1. tetragonal AlBAs<sub>2</sub> in P-4m2: DFT (PBE) V/N 18.6 Å³ per atom
2. monoclinic Cu<sub>2</sub>InGaW<sub>4</sub>O<sub>16</sub> in C2: HSE03 (remark: doubtful: it includes the strain energy of another functional's geometry) ΔH<sub>mix</sub> relative to CuInW<sub>2</sub>O<sub>8</sub> (C2/c) and CuGaW<sub>2</sub>O<sub>8</sub> (C2/c) 6.722 meV/atom
3. orthorhombic HfPtGe<sub>2</sub> (100) surface in Pmn2<sub>1</sub>, d<sub>slab</sub> = 3.9 Å: DFT (PBE) mean nearest-neighbor separation 2.557 angstrom, film thickness (nucleus to nucleus) 2.212 angstrom, shortest interatomic distance 2.486 angstrom
4. tetragonal Fe<sub>2</sub>ZrSi<sub>2</sub> (100) surface in I4/mmm, d<sub>slab</sub> = 3.8 Å: PET-OMat-S (machine-learned potential) γ<sub>surf</sub> 2.21 J/m^2
5. orthorhombic TiNiGe in Pnma, V<sub>Ni</sub>[0] defect, 24-atom host supercell, chemical potentials taken from the elemental phases: DFT (PBEsol) E<sub>form</sub> 1.79 eV
6. monoclinic Sn<sub>2</sub>GeSiO<sub>8</sub> in P2, V<sub>Sn</sub>[0] defect (site 1 of 2), 48-atom host supercell, chemical potentials taken from the elemental phases: RPBE (remark: doubtful: it includes the strain energy of another functional's geometry) E<sub>form</sub> 9.26 eV
7. In3As2Sb in P3m1: SevenNet-l3i5+D3(BJ) (machine-learned potential) V/N 30.7 Å³ per atom
8. MgSiO3 in C2/m, (001) surface, 11.0 Å film: DFT (PBEsol) theoretical energy gap 2.68 eV [measured: bulk MgSiO3 (enstatite, Pbca): band gap 8.8 eV (300 K, normal-incidence specular reflectance)]
9. Ru2Rh in C2/c, (001) surface, 6.4 Å film: PET-MAD-S 1.6 (machine-learned potential) γ<sub>surf</sub> 2.69 J/m^2
10. wurtzite CdS (11-20) surface, d<sub>slab</sub> = 4.1 Å: PBE+D3 (remark: doubtful: it includes the strain energy of another functional's geometry) γ<sub>surf</sub> 0.48 J/m^2
11. Cd2PCl in P3m1: DFT (PBEsol) unit-cell parameter a 4.289 angstrom, c 6.842 angstrom, mass density 4.436 g/cm^3, mean nearest-neighbor separation 2.529 angstrom, shortest interatomic distance 2.446 angstrom
12. orthorhombic Na<sub>3</sub>PN<sub>2</sub>O<sub>6</sub> (010) surface in Imm2, d<sub>slab</sub> = 10.5 Å: HSE06@PBE theoretical smallest valence-to-conduction band gap at the same k-point 4.217 eV